Task: estimate the an optimally tuned hybrid (PBE-based, with a spin-orbit correction) result for MgIn$_2$Se$_4$ (Imma, no. 74).
Answer: theoretical lowest direct band gap minus fundamental band gap from the optimally tuned hybrid 0.03 eV

Q: What does an optimally tuned hybrid (PBE-based, with a spin-orbit correction) give for Ba2ZrTiS6 (Pc)?
A: The theoretical lowest direct band gap minus fundamental band gap from the optimally tuned hybrid is 0.00 eV.

Task: estimate the an optimally tuned hybrid (PBE-based, with a spin-orbit correction) result for CuZn$_2$GaTe$_4$ (I-4, no. 82).
Answer: theoretical lowest direct band gap minus fundamental band gap from the optimally tuned hybrid 0.00 eV

Q: What does an optimally tuned hybrid (PBE-based, with a spin-orbit correction) give for AsON (I2$_1$2$_1$2$_1$, no. 24)?
A: The theoretical lowest direct band gap minus fundamental band gap from the optimally tuned hybrid is 0.83 eV.

Q: What does an optimally tuned hybrid (PBE-based, with a spin-orbit correction) give for ZnMo2O7 (P21/c)?
A: The theoretical lowest direct band gap minus fundamental band gap from the optimally tuned hybrid is 0.01 eV.

Q: What does an optimally tuned hybrid (PBE-based, with a spin-orbit correction) give for Mg$_4$CdTe$_5$ (I-4, no. 82)?
A: The theoretical lowest direct band gap minus fundamental band gap from the optimally tuned hybrid is 0.00 eV.

Q: What does an optimally tuned hybrid (PBE-based) give for AlP (P2/m)?
A: The theoretical lowest direct band gap minus fundamental band gap from the optimally tuned hybrid is 0.10 eV, the tuned short-range exact-exchange mixing parameter is 31.4 % and the position variance ⟨r²⟩ − ⟨r⟩² of the tuning Wannier function is 2.82 Å².

Task: estimate the an optimally tuned hybrid (PBE-based, with a spin-orbit correction) result for NaLi$_3$TiTeSe$_3$ (Pnma, no. 62).
Answer: theoretical lowest direct band gap minus fundamental band gap from the optimally tuned hybrid 0.09 eV

Q: What does an optimally tuned hybrid (PBE-based, with a spin-orbit correction) give for GaTeI (Pnma, no. 62)?
A: The theoretical lowest direct band gap minus fundamental band gap from the optimally tuned hybrid is 0.12 eV.

Task: estimate the an optimally tuned hybrid (PBE-based, with a spin-orbit correction) result for GeSi2Te4SeS (I212121).
Answer: theoretical lowest direct band gap minus fundamental band gap from the optimally tuned hybrid 0.09 eV

Q: What does an optimally tuned hybrid (PBE-based, with a spin-orbit correction) give for Ge2TeI2 (R-3m)?
A: The theoretical lowest direct band gap minus fundamental band gap from the optimally tuned hybrid is 0.00 eV.

Task: estimate the an optimally tuned hybrid (PBE-based, with a spin-orbit correction) result for monoclinic SrBiO$_3$.
Answer: theoretical lowest direct band gap minus fundamental band gap from the optimally tuned hybrid 0.79 eV

Q: What does an optimally tuned hybrid (PBE-based, with a spin-orbit correction) give for SiSe$_2$ (P2$_1$/c, no. 14)?
A: The theoretical lowest direct band gap minus fundamental band gap from the optimally tuned hybrid is 0.00 eV.

Task: estimate the an optimally tuned hybrid (PBE-based, with a spin-orbit correction) result for K$_2$BiS$_2$ (P-1, no. 2).
Answer: theoretical lowest direct band gap minus fundamental band gap from the optimally tuned hybrid 0.03 eV

Q: What does an optimally tuned hybrid (PBE-based, with a spin-orbit correction) give for ZnGa2GeAsP3 (Cm)?
A: The theoretical lowest direct band gap minus fundamental band gap from the optimally tuned hybrid is 0.16 eV.

Q: What does an optimally tuned hybrid (PBE-based, with a spin-orbit correction) give for CdZnO$_2$ (Pna2$_1$, no. 33)?
A: The theoretical lowest direct band gap minus fundamental band gap from the optimally tuned hybrid is 0.00 eV.